[HSE06 on r2SCAN geometries] a-InGaZnO4 obtained at a quenching rate of 3 K ps⁻¹, O atom (bonded to 1 Ga and 2 Zn; 1.73 Å from the defect) at interstitial H (charge +1; as a hydroxyl; nearest metals Ga at 2.3 Å, Zn at 2.4 Å, Zn at 2.5 Å, Ga at 2.6 Å and Zn at 3.2 Å) (remark: such values missed their lab check; a learned potential made the glass): ¹⁷O C_Q = 4.49 MHz